Calculated properties

[GGA-PBEsol] ZnCdSe₂ (space group #160), +1.5% biaxial strain in the (0001) plane: E_strain = 3.040 meV per atom, ⟨σ∥⟩ (tension positive) = 1.420 GPa
[GGA-PBEsol] rocksalt SnSe: ρ = 6.270 g/cm³, mean nearest-neighbour (NN) spacing = 2.969 angstrom, unit-cell edge length a = 5.938 angstrom, avg. NN distance at the Se site (6 neighbors) = 2.969 angstrom; vs observed: a = 6.02 Å (halite, 298 K); SnSe (orthorhombic, Pnma): density = 6.18 g/cm³
[GFN1-xTB (tight binding)] WMo2S4Se2 (space group Cm), +1.5% uniaxial strain along [010], other dimensions held: hole effective mass (harmonic mean over directions) = 1.206 mₑ
[GGA-PBE] TiMg₂SiO₆ (space group #146), at 9 GPa: εs = 13.1